Computed values

compound	symmetry	case	functional	remark	energy of substitution [eV]
Au3Cu	Pm-3m	Ge substituting for Au, 1 in 24	GGA-PBEsol	-	0.29
TaCrGaC	P-6m2	zirconium dopant on a tantalum site (Zr_Ta), substituted fraction x = 1/8	GGA-PBEsol	-	-0.18
ScPtGe	Pnma	zinc dopant on a platinum site (Zn_Pt), substituted fraction x = 1/8	HSE	-	2.10
cubic dititanium carbide	-	lanthanum dopant on a titanium site (La_Ti), substituted fraction x = 1/32	r²SCAN-L	doubtful: it includes the strain energy of another functional's geometry	2.87
CaY2ZrP4	P2/m	scandium dopant on a zirconium site (Sc_Zr), substituted fraction x = 1/4	vdW-DF2	doubtful: it includes the strain energy of another functional's geometry	-0.05
Sn2Ge3SSe4	Cm	Al substituting for Sn (next to 6 Se), 1 in 6	GGA-PBEsol	-	0.14
Nb6IrSn	Pm-3	gallium dopant on a tin site (Ga_Sn), substituted fraction x = 1/4	PET-OMat-S (machine-learned potential)	-	-0.34
orthorhombic PtSi	Pnma	Fe substituting for Pt, 1 in 16	DFT-LDA	doubtful: it includes the strain energy of another functional's geometry	-0.09
ZrNi6Si4	P-6m2	tin dopant on a silicon site (Sn_Si) (6-fold site), substituted fraction x = 1/12	DFT-LDA	doubtful: it includes the strain energy of another functional's geometry	1.95
MgLa2SiO6	R-3	gallium dopant on a magnesium site (Ga_Mg), substituted fraction x = 1/7	r²SCAN+rVV10	-	4.80
Ca3Pt4Zn7	P-1	aluminum dopant on a zinc site (Al_Zn) (next to 3 Pt and 5 Zn), substituted fraction x = 1/14	r²SCAN+SOC	doubtful: it includes the strain energy of another functional's geometry	-0.54
PdCo3SiGe3	Cm	platinum dopant on a palladium site (Pt_Pd), substituted fraction x = 1/4	HSE	doubtful: it includes the strain energy of another functional's geometry	-0.15
Ti3Al2	R-3m	Ta substituting for Ti (next to 6 Al and 8 Ti), 1 in 21	SevenNet-l3i5 (machine-learned potential)	-	0.10
HfZr2TaSe8	P2/m	Sb substituting for Se (site 3 of 4), 1 in 16	rVV10	doubtful	1.59
HfAu5Zn4	P4/mmm	gallium dopant on a zinc site (Ga_Zn) (site 1 of 2), substituted fraction x = 1/16	r²SCAN+D3(BJ)-ATM	-	0.28
IrRh5Al6	C2/m	Ge substituting for Al (next to 2 Ir and 6 Rh), 1 in 18	PET-OMAD-S (machine-learned potential)	-	1.55